When TaZn6Al (P4/mmm) is calculated with PBEsol, the density of states within about 0.2 eV of the Fermi level is 0.371 states/eV per atom, the shear modulus (Hill average) is 58.27 GPa, the Young's modulus (Hill average) is 149.1 GPa, the elastic constant C11 is 174.5 GPa, the elastic constant C12 is 92.81 GPa and the elastic constant C13 is 81.14 GPa.
When Nb2ZnGa5 (Cmmm) is calculated with PBEsol, the density of states within about 0.2 eV of the Fermi level is 0.265 states/eV per atom, the shear modulus (Hill average) is 100.2 GPa, the Young's modulus (Hill average) is 242.1 GPa, the Poisson's ratio (Hill average) is 0.209, the longitudinal speed of sound in a polycrystal is 5.793 km/s and the transverse speed of sound in a polycrystal is 3.514 km/s.
When CuPdIn (C2/m) (on the lattice of PtPdIn) is calculated with LDA, the density of states within about 0.2 eV of the Fermi level is 0.393 states/eV per atom.
We ran LDA (VWN) on SrPdAg4 (P-6m2) and found that its density of states within about 0.2 eV of the Fermi level is 0.286 states/eV per atom.
When MoC (Cmcm) (at 8 GPa) is calculated with r2SCAN-L, the density of states within about 0.2 eV of the Fermi level is 0.492 states/eV per atom and the mean Fermi velocity is 5.758 10⁵ m/s.
When PtH2Br2 (Cmmm) is calculated with TASK, the density of states within about 0.2 eV of the Fermi level is 0.147 states/eV per atom.
We ran r2SCAN on Ta5Ge (Cmmm) and found that its density of states within about 0.2 eV of the Fermi level is 0.634 states/eV per atom.
We ran r2SCAN-L on HfPdZnSi2 (I-4m2) and found that its density of states within about 0.2 eV of the Fermi level is 0.271 states/eV per atom.
When LiTi2C (R3m) is calculated with r2SCAN, the density of states within about 0.2 eV of the Fermi level is 0.862 states/eV per atom and the mean Fermi velocity is 2.006 10⁵ m/s.
We ran LDA on BaCaMg (I4mm) (+1% biaxial strain in the (110) plane) and found that its density of states within about 0.2 eV of the Fermi level is 1.074 states/eV per atom, its mean Fermi velocity is 3.219 10⁵ m/s, its energy relative to the unstrained cell is 1.064 meV/atom and its mean in-plane stress, positive in tension is 0.433 GPa.
We ran HISS on SrHfPt2 (P4/mmm) and found that its density of states within about 0.2 eV of the Fermi level is 0.407 states/eV per atom, its mean Fermi velocity is 5.836 10⁵ m/s, its shear modulus (Hill average) is 41.97 GPa, its Young's modulus (Hill average) is 110.2 GPa, its elastic constant C11 is 171.4 GPa and its elastic constant C12 is 73.50 GPa.
We ran OFR2 on HfPd2In (Fm-3m) and found that its density of states within about 0.2 eV of the Fermi level is 0.574 states/eV per atom and its mean Fermi velocity is 4.688 10⁵ m/s.